formula & space group & case & theory & remark & result \\
\hline
DyMgB4 & Cmmm & - & r²SCAN & - & formation energy per atom -0.5 eV/atom \\
tetragonal SrMg$_3$SnN$_4$ (strontium magnesium tin nitride) & P4$_2$/m & - & r2SCANh & - & calculated energy band gap 2.6 eV \\
rhombohedral SrHg$_3$Ti$_4$O$_{12}$ (strontium mercury titanium oxide) & R-3 & - & the Wannier-Mott model (on r2SCAN's masses and permittivity) & by the Wannier-Mott model & calculated exciton binding energy E$_b$ accounted for in the optical band gap 0.21 eV \\
orthorhombic COF$_2$ & Cmcm & - & HSE06 & - & calculated energy band gap 8.1 eV \\
rhombohedral Bi$_2$SnS$_4$ (bismuth tin sulfide) & R-3m & - & r2SCAN+rVV10 & - & modulus of elasticity in shear 20 GPa; Young's modulus 52 GPa \\
rhombohedral NaAg$_3$Sc$_4$S$_8$ (sodium silver scandium sulfide) & R-3m & - & HSEsol & - & formation energy per atom -1.5 eV/atom \\
orthorhombic calcium titanium oxide & Pna2$_1$ & - & r²SCAN & - & net magnetization 0.0 μB per atom \\
rhombohedral In$_2$Ti$_9$N$_8$ (indium titanium nitride) & R-3m & - & PBEsol & - & net magnetization 0.0 μB per atom \\
ZrAuTl & F-43m & - & HSE06 & - & calculated direct band gap 0.92 eV \\
rhombohedral La$_3$Cu$_3$BiSb$_3$ (lanthanum copper bismuth antimonide) & R3c & (32-51) surface plane & r²SCAN & may be polar & specific surface energy 1.0 J m⁻² \\
monoclinic Be$_2$SiS$_4$ & P2$_1$ & temperature: 300 & r2SCAN+rVV10 & - & maximum directional lattice thermal conductivity at room temperature from the Boltzmann transport equation with r2SCAN 20.93 W m⁻¹ K⁻¹; κ$_L$ (avg., isotopically pure, 300 K, r2SCAN-BTE) 14.86 W m⁻¹ K⁻¹; four-phonon scattering rate of heat-carrying phonons normalized to their total rate at room temperature (Boltzmann equation, r2SCAN functional) 5.4 %; phonon mean free path at 50% cumulative lattice thermal conductivity at room temperature (BTE, r2SCAN) 102.2 nm; a-axis lattice thermal conductivity at room temperature (r2SCAN, phonon BTE) 13.06 W m⁻¹ K⁻¹; b-axis lattice thermal conductivity at room temperature from the Boltzmann transport equation with r2SCAN 20.93 W m⁻¹ K⁻¹ \\
tetragonal MgNiO$_2$ (magnesium nickel oxide) & P4/mmm & temperature: 300 & Boltzmann equation in PET-OMat, on a structure that the potential relaxed and DFT didn't & without scattering by spins & average κ$_L$ at room temperature (MLIP, BTE) 32.85 W m⁻¹ K⁻¹; lattice thermal conductivity (LTC) along the highest-LTC direction, MLFF-based BTE, 300 K 33.91 W m⁻¹ K⁻¹; lowest directional lattice thermal conductivity at room temperature from the Boltzmann transport equation with a machine-learning interatomic potential 30.75 W m⁻¹ K⁻¹; MLIP-based Boltzmann-transport lattice thermal conductivity anisotropy (highest/lowest direction) at room temperature 1.10; κ$_L$,avg (300 K, isotopically pure, BTE, MLIP) 34.09 W m⁻¹ K⁻¹; phonon thermal conductivity along a at room temperature from the BTE with MLIP force constants 33.91 W m⁻¹ K⁻¹ \\
HgV2O6 & Pbca & - & DD-RSH-CAM with spin-orbit coupling & - & calculated energy band gap 4.2 eV \\
tetragonal intermetallic ZrNbSn & I4/mmm & - & r²SCAN & - & bulk modulus B 131 GPa \\
Sn2GeSi & I-42d & (112) surface & r²SCAN & may be polar & specific surface energy 1.0 J m⁻² \\
La2SnS5 & Pbam & temperature: 300 & Boltzmann equation in r2SCAN & - & κ$_l$,avg (300 K, phonon BTE, r2SCAN) 2.19 W m⁻¹ K⁻¹; r2SCAN phonon thermal conductivity κ$_{ph}$ in the direction of poorest heat conduction at room temperature 1.37 W m⁻¹ K⁻¹; r2SCAN anisotropy ratio (max/min) of the lattice thermal conductivity κ$_L$ at room temperature 2.5; mode-averaged phonon linewidth normalized by frequency at room temperature with the r2SCAN meta-GGA 2.4 %; ratio of coherence conductivity κ$_c$ to total lattice thermal conductivity κ$_L$ at room temperature (BTE with the r2SCAN functional) 9.15 % \\